First-principles data

Crystal, System, Functional, Remark, Result
clean (111)-oriented Cu2O surface, "surface Cu atom (bonded to O, and to C, O and Mo of the adsorbate; 0.7 Å below the adsorbate-free surface's top heavy atom) beside intact adsorbed Mo(CO)6, adsorbate coverage of 0.81 per nm²", PBEsol ΔSCF on r2SCAN+rVV10 geometries, "its lab check passed, but had no case like this; another termination may be more stable; the surface is metastable, as it has a lower form; partly dissociated, with a bond stretched by over 18%; includes a rearrangement of the slab; its calibration, in a metal, may not carry over; a bond of the surface opens; less sure for a transition metal in a compound", "Cu 2p3/2 binding energy (referenced to the vacuum level of the adsorbate-free surface, calibrated to one measured line) 938.06 eV"
adsorbate-free Cu(111), "surface Cu atom (bonded to 9 Cu, and to Al of the adsorbate; level with the adsorbate-free surface's top heavy atom; one of 2 alike) beside the adsorbed product of the step AlCl3 → AlCl2* + Cl*, adsorbate coverage of 1.14 per nm²", PBEsol ΔSCF on r2SCAN+rVV10 geometries, "its lab check passed, but had no case like this; the product may have lower forms", "Cu 2p3/2 BE (vs. EF, one-point calibration to experiment) 932.99 eV; Cu 2p3/2 binding energy shift relative to the substrate peak 0.18 eV"